First-principles data

- the reaction W((CH3)3CN)2* → W((CH3)3CN)* + (CH3)3CN* on W(110): rev-vdW-DF2 (remark: this method puts whole depositions too far uphill; a bond is so stretched that an adsorbate may be little more than its pieces; a ligand is bound by another atom than usual) reaction energy at infinite separation of the adsorbed species -0.59 eV